[DFT (PBE)] tetragonal YLuV2O8 (I-4m2): minimum optical phonon frequency ω_min at the Γ point (imaginary modes negative) = 100.9 cm-1, average high-frequency dielectric constant = 4.260
[r2SCAN+D3(BJ)] Sn3S2Se4 (C2/m), sheet, 2 layers: mean NN distance = 2.643 Å, thickness excluding van der Waals radii = 9.387 Å, mean interlayer spacing ⟨d⟩ = 6.191 Å
[DFT (PBE)] Mn2Al5 (P4/mbm), (100) surface, 13.2 Å film: total magnetic moment per atom = 0.6 μB/atom
[DFT (PBE)] rhombohedral TiAlO3 (R-3), tin dopant on a titanium site (Sn_{Ti}), site fraction 1/8: density of electronic states g(E) within roughly 0.4 eV on either side of the Fermi level = 0.210 states/eV per atom, spin polarization near EF = 74.33 %, net spin magnetic moment per cell = 8 μB, largest single-site spin moment (m_max) = 0.782 μB
[PBE+D3(BJ)] orthorhombic WMoSe4 (Pmmn), atomically thin sheet, 2L: electron affinity χ = 3.8 eV
[r2SCAN meta-GGA] trigonal B2PSb(11-20) surface (P3m1), 3.5 Å thin film: electron affinity χ = 4.4 eV
[HSE06 hybrid DFT] galena (lead sulfide), (001) facet, 11.8 Å thin film: electron affinity χ = 3.0 eV; vs experimental value: PbS (Fm-3m): electron affinity 4.6 eV (300 K)
[DFT (PBE)] monoclinic Ni3Al4(001) surface (C2/m), 9.1 Å thin film: mean NN distance = 2.401 Å, film thickness measured between the outermost atomic centers = 7.504 Å, closest atom–atom distance = 2.361 Å
[WC] orthorhombic AlGaB2N4 (Amm2): effective mass of electrons = 0.48 mₑ
[DFT (PBE)] TiMoN2 (P-3m1), (10-10) surface, 5.0 Å film: density of electronic states g(E) within roughly 0.2 eV on either side of the Fermi level = 0.532 states/eV per atom
[DFT (PBEsol)] orthorhombic Rb2AgSb (Cmcm): unit-cell parameter a = 10.91 Å, lattice parameter b = 8.328 Å, length of lattice vector c = 6.444 Å
[DFT (PBEsol)] trigonal CdZn3O4 (P3m1), copper dopant on a zinc site (Cu_{Zn}) (site 2 of 3), site fraction 1/12: substitution energy = 2.6 eV
[PET-OMat-S (machine-learned potential)] Zn3CoBr8, atomically thin sheet (remark: doubtful: the cell and its end members may not have kept one structure): ΔE_mix vs. isostructural 2D CoBr2 and 2D ZnBr2 = -1.983 meV/atom
[DFT-LDA] trigonal platinum disulfide (P-3m1), atomically thin sheet, 1L nanosheet: electron affinity χ = 4.8 eV
[r2SCAN meta-GGA] K2TaSbO6 (P4/mmm), N substituting for O (next to 2 Ta), 3.33% N: net spin magnetic moment per cell = 1 μB, largest single-site spin moment (m_max) = 0.607 μB
[DFT-LDA] monoclinic selenium disulfide (C2): harmonic average of the effective mass of holes over crystal directions = 0.291 mₑ, enthalpy of mixing ΔH_mix with respect to pure P3221 selenium and P3221 sulfur = 25.34 meV/atom
[PBEsol+D3(BJ)] barium chloride, (110)-oriented slab, about 10 Å thick, with strontium in place of the outermost barium: computed minimum direct band gap = 4.530 eV
[PW91] TaNb, (010) film, about 14 Å thick ({110} on the underlying cubic axes), with V for the outermost Nb: electron work function = 4.5 eV
[DFT (PBE)] monoclinic HfTi2N3 (C2/c) (remark: doubtful: it includes the strain energy of another functional's geometry): E_form = -1.8 eV per atom
[Stillinger-Weber (force field)] tetragonal CdHg4S5 (I-4m2): GH = 27.25 GPa, Young's modulus E in the Hill approximation = 71.99 GPa, c11 = 106.4 GPa, c12 = 40.93 GPa, c13 = 53.18 GPa, c33 = 95.55 GPa
[DFT (PBE)] luzonite-type InGa3P4, silicon dopant on a phosphorus site (Si_{P}), 12.5% Si substitution: unit-cell parameter a = 5.636 Å, average distance from the dopant site to its 4 nearest neighbors = 2.446 Å, volume change per atom = 0.993 %
[DFT (PBE)] tetragonal Ti2HfCN2 (I4/mmm), lead dopant on a titanium site (Pb_{Ti}), site fraction 1/10: substitution energy = 7.6 eV
[MACE-MPA-0 (machine-learned potential)] orthorhombic Mo3FeCo2B3 (Amm2): cell volume per atom = 10 Å³/atom
[DFT (PBEsol)] orthorhombic Nb2CN(100) surface (Imm2), 6.0 Å thin film (remark: doubtful: the average over energy may be far from the value at the Fermi level itself, and can even change the other way): density of electronic states g(E) within roughly 0.2 eV on either side of the Fermi level = 0.664 states/eV per atom